At the r2SCAN+rVV10 level, TiHf2S5Se (space group Cm, no. 8) (remark: doubtful) shows an average electron effective mass of 0.68 m₀.